Computed values

| Compound | Case | Functional | Remark | Result |
|---|---|---|---|---|
| glassy Ga<sub>2</sub>O<sub>3</sub> | O atom (bonded to 3 Ga at 1.84 to 1.99 Å), undefected host, quenched structure no. 3 | r2SCAN with semicore states | such values missed their lab check; a learned potential made the glass | ¹⁷O quadrupole coupling constant (C_Q) 4.73 MHz |
| amorphous InGaZnO_x (In/Ga/Zn molar ratio 1/1/4) | O atom (bonded to 1 In, 1 Ga and 2 Zn; to 1 Ga and 3 Zn without the defect; 2.83 Å from the defect) at an O vacancy (charge 0; the missing O was bonded to 2 Ga and 1 Zn; nearest metals Ga at 1.4 Å, Ga at 1.6 Å, Zn at 1.7 Å, Ga at 3.1 Å and Ga at 3.5 Å) | LAK on r2SCAN geometries | such values missed their lab check; a learned potential made the glass | ¹⁷O quadrupole coupling constant (C_Q) 3.04 MHz |
| non-crystalline In-Ga oxide of metal composition In:Ga = 3:1 | O atom (bonded to 3 In and 1 Ga at 1.98 to 2.54 Å), undefected host, quenched structure no. 1 | r2SCAN | such values missed their lab check; a learned potential made the glass | ¹⁷O quadrupole coupling constant (C_Q) 2.31 MHz; asymmetry η<sub>Q</sub> of the quadrupole coupling tensor 0.65 |
| amorphous In-Ga-Zn oxide (In:Ga:Zn = 1:1:2) | O atom (neighbours Ga at 1.87 Å (which has 4 O), Zn at 1.91 Å (5 O), In at 2.13 Å (4 O), Zn at 2.16 Å (3 O); 2.5 Å from the defect) at interstitial H (charge -1; as H on metal; nearest metals Zn at 1.7 Å, Zn at 1.9 Å, In at 2.2 Å, Zn at 2.7 Å and Ga at 3.5 Å) | r2SCAN | such values missed their lab check; a learned potential made the glass; usually not the lowest form at this charge | ¹⁷O quadrupole coupling constant (C_Q) 2.94 MHz; asymmetry η<sub>Q</sub> of the quadrupole coupling tensor 0.32 |
| non-crystalline In-Zn oxide of metal composition In:Zn = 1:1 | O atom (bonded to 2 In and 2 Zn at 2.02 to 2.17 Å), undefected host, quenched structure no. 1 | r2SCAN with semicore states | such values missed their lab check; a learned potential made the glass | ¹⁷O quadrupole coupling constant (C_Q) -2.60 MHz |
| amorphous InGaZnO4 | O atom (bonded to 1 In, 1 Ga and 2 Zn; to 2 In, 1 Ga and 1 Zn without the defect; 3.93 Å from the defect) at an O vacancy holding one H (charge +1; as H on metal; the missing O was bonded to 3 In; nearest metals In at 2.0 Å, In at 2.1 Å, In at 2.3 Å, Zn at 3.1 Å and In at 3.1 Å) | LAK on r2SCAN geometries | such values missed their lab check; a learned potential made the glass | ¹⁷O quadrupole coupling constant (C_Q) -3.73 MHz |
| amorphous InGaZnO_x (In/Ga/Zn molar ratio 5/1/6) | O atom (bonded to 1 In, 1 Ga and 2 Zn; 3.18 Å from the defect) at interstitial H (charge -1; as H on metal; nearest metals Zn at 1.7 Å, Zn at 1.7 Å, Zn at 1.8 Å, In at 2.9 Å and Zn at 3.3 Å) | HSE06 on r2SCAN geometries | such values missed their lab check; a learned potential made the glass; usually not the lowest form at this charge; includes a lasting rearrangement of the glass | ¹⁷O quadrupole coupling constant (C_Q) -2.08 MHz |
| amorphous InGaZnO_x (In/Ga/Zn molar ratio 2/1/3) | O atom (bonded to 1 In, 1 Ga and 2 Zn; 2.64 Å from the defect) at an O vacancy holding two H (charge +2; as one H on metal and a hydroxyl; the missing O was bonded to 1 In and 3 Zn; nearest metals Zn at 1.7 Å, Zn at 2.2 Å, Zn at 2.2 Å, In at 2.5 Å and Zn at 3.0 Å) | HSE06 on r2SCAN geometries | such values missed their lab check; a learned potential made the glass | ¹⁷O quadrupole coupling constant (C_Q) 3.41 MHz |
| amorphous InGaZnO_x (In/Ga/Zn molar ratio 10/1/1) | O atom (bonded to 2 In and 1 Ga; 2.82 Å from the defect) at an O vacancy holding one H (charge +1; as H on metal; the missing O was bonded to 3 In; nearest metals In at 1.9 Å, In at 2.2 Å, In at 2.8 Å, In at 3.3 Å and In at 3.6 Å) | HSE06 on r2SCAN geometries | such values missed their lab check; a learned potential made the glass | ¹⁷O quadrupole coupling constant (C_Q) 5.34 MHz |
| amorphous InGaZnO_x (In/Ga/Zn molar ratio 4/2/3) | O atom (bonded to 2 In and 1 Ga; to 1 In and 2 Ga without the defect; 1.60 Å from the defect) at an O vacancy (charge +2; the missing O was bonded to 3 In and 1 Ga; nearest metals In at 2.0 Å, In at 2.4 Å, In at 2.7 Å, Ga at 2.9 Å and In at 3.2 Å) | r2SCAN | such values missed their lab check; a learned potential made the glass | ¹⁷O quadrupole coupling constant (C_Q) 5.00 MHz; asymmetry η<sub>Q</sub> of the quadrupole coupling tensor 0.19 |
| amorphous InGaZnO_x (In/Ga/Zn molar ratio 1/3/6) | O atom (bonded to 2 Ga and 2 Zn; to 2 Ga and 1 Zn without the defect; 3.62 Å from the defect) at interstitial H (charge -1; as H on metal; nearest metals Ga at 1.7 Å, Zn at 1.8 Å, Ga at 2.2 Å, Ga at 2.6 Å and In at 3.5 Å) | LAK on r2SCAN geometries | such values missed their lab check; a learned potential made the glass; usually not the lowest form at this charge | ¹⁷O quadrupole coupling constant (C_Q) -4.07 MHz |
| non-crystalline In-Ga oxide of metal composition In:Ga = 1:1 | O atom (bonded to 1 In and 2 Ga at 1.82 to 2.18 Å), undefected host, quenched structure no. 3 | HSE06 on r2SCAN geometries | such values missed their lab check; a learned potential made the glass | ¹⁷O quadrupole coupling constant (C_Q) 4.87 MHz |
| amorphous InGaZnO_x (In/Ga/Zn molar ratio 5/1/3) | O atom (bonded to 3 In; 2.94 Å from the defect) at an O vacancy holding one H (charge -1; as H on metal; the missing O was bonded to 2 In, 1 Ga and 1 Zn; nearest metals In at 1.8 Å, In at 1.9 Å, In at 2.7 Å, In at 3.3 Å and Ga at 3.6 Å) | LAK on r2SCAN geometries | such values missed their lab check; a learned potential made the glass; it may ionize in a larger cell; metals trap two of the electrons, and in HSE06 such forms are almost never as stable as charge +1 | ¹⁷O quadrupole coupling constant (C_Q) 5.12 MHz |
| amorphous InGaZnO_x (In/Ga/Zn molar ratio 2/1/1) | O atom (bonded to 2 In and 1 Zn at 1.92 to 2.11 Å), undefected host, quenched structure no. 4 | LAK on r2SCAN geometries | such values missed their lab check; a learned potential made the glass | ¹⁷O quadrupole coupling constant (C_Q) 3.77 MHz |
| amorphous InGaZnO_x (In/Ga/Zn molar ratio 1/2/1) | O atom (bonded to 2 In and 1 Ga; 2.60 Å from the defect) at an O vacancy holding one H (charge -1; as H on metal; the missing O was bonded to 1 In, 2 Ga and 1 Zn; nearest metals Ga at 1.6 Å, In at 1.8 Å, Ga at 2.1 Å, Zn at 2.6 Å and Zn at 3.6 Å) | LAK on r2SCAN geometries | such values missed their lab check; a learned potential made the glass; metals trap two of the electrons, and in HSE06 such forms are almost never as stable as charge +1 | ¹⁷O quadrupole coupling constant (C_Q) 4.86 MHz |
| non-crystalline In-Ga oxide of metal composition In:Ga = 2:1 | O atom (bonded to 2 In and 1 Ga; 2.77 Å from the defect) at an O vacancy holding one H (charge +1; as H on metal; the missing O was bonded to 2 In and 1 Ga; nearest metals Ga at 1.9 Å, In at 2.0 Å, In at 2.1 Å, Ga at 3.4 Å and In at 3.6 Å) | LAK on r2SCAN geometries | such values missed their lab check; a learned potential made the glass | ¹⁷O quadrupole coupling constant (C_Q) 5.02 MHz |
| non-crystalline In-Zn oxide of metal composition In:Zn = 1:3 | O atom (bonded to 1 In and 3 Zn at 1.96 to 2.07 Å), undefected host, quenched structure no. 4 | LAK on r2SCAN geometries | such values missed their lab check; a learned potential made the glass | ¹⁷O quadrupole coupling constant (C_Q) 2.21 MHz |
| non-crystalline Ga-Zn oxide of metal composition Ga:Zn = 1:5 | O atom (bonded to 1 Ga and 2 Zn; 3.03 Å from the defect) at an O vacancy (charge 0; the missing O was bonded to 1 Ga and 3 Zn; nearest metals Zn at 1.3 Å, Zn at 1.6 Å, Zn at 1.8 Å, Ga at 2.3 Å and Zn at 3.3 Å) | r2SCAN | such values missed their lab check; a learned potential made the glass | ¹⁷O quadrupole coupling constant (C_Q) -4.46 MHz; asymmetry η<sub>Q</sub> of the quadrupole coupling tensor 0.77 |
| amorphous InGaZnO_x (In/Ga/Zn molar ratio 3/1/1) | O atom (bonded to 4 In at 2.09 to 2.36 Å), undefected host, quenched structure no. 4 | r2SCAN with semicore states | such values missed their lab check; a learned potential made the glass | ¹⁷O quadrupole coupling constant (C_Q) 2.80 MHz |
| amorphous InGaZnO_x (In/Ga/Zn molar ratio 3/1/2) | O atom (bonded to 3 In and 1 Zn; 3.43 Å from the defect) at an O vacancy (charge 0; the missing O was bonded to 3 In and 1 Zn; nearest metals Zn at 1.5 Å, In at 2.0 Å, In at 2.4 Å, In at 2.7 Å and In at 3.4 Å) | LAK on r2SCAN geometries | such values missed their lab check; a learned potential made the glass; includes a lasting rearrangement of the glass | ¹⁷O quadrupole coupling constant (C_Q) -1.46 MHz |
| amorphous InGaZnO_x (In/Ga/Zn molar ratio 4/1/1) | O atom (bonded to 4 In; 2.97 Å from the defect) at an O vacancy (charge 0; the missing O was bonded to 3 In and 1 Zn; nearest metals Zn at 1.9 Å, In at 2.0 Å, In at 2.1 Å, In at 2.3 Å and In at 3.7 Å) | HSE06 on r2SCAN geometries | such values missed their lab check; a learned potential made the glass; it may ionize in a larger cell | ¹⁷O quadrupole coupling constant (C_Q) 1.98 MHz |
| non-crystalline Ga-Zn oxide of metal composition Ga:Zn = 2:1 | O atom (neighbours Ga at 1.85 Å (which has 4 O), Ga at 1.90 Å (3 O), Ga at 1.90 Å (4 O); 2.47 Å from the defect) at an O vacancy holding one H (charge +1; as H on metal; the missing O was bonded to 3 Ga; nearest metals Ga at 1.8 Å, Ga at 2.0 Å, Ga at 2.3 Å, Ga at 3.3 Å and Zn at 3.4 Å) | r2SCAN | such values missed their lab check; a learned potential made the glass | ¹⁷O quadrupole coupling constant (C_Q) 5.77 MHz; asymmetry η<sub>Q</sub> of the quadrupole coupling tensor 0.12 |
| non-crystalline In-Zn oxide of metal composition In:Zn = 2:1 | O atom (bonded to 3 In and 1 Zn at 1.96 to 2.56 Å), undefected host, quenched structure no. 2 | LAK on r2SCAN geometries | such values missed their lab check; a learned potential made the glass | ¹⁷O quadrupole coupling constant (C_Q) 2.08 MHz |
| amorphous InGaZnO_x (In/Ga/Zn molar ratio 1/4/1) | O atom (bonded to 1 In and 2 Ga; 3.10 Å from the defect) at an O vacancy (charge 0; the missing O was bonded to 3 Ga; nearest metals Ga at 1.5 Å, Ga at 1.7 Å, Ga at 2.3 Å, Ga at 3.1 Å and Zn at 3.1 Å) | LAK on r2SCAN geometries | such values missed their lab check; a learned potential made the glass | ¹⁷O quadrupole coupling constant (C_Q) 5.36 MHz |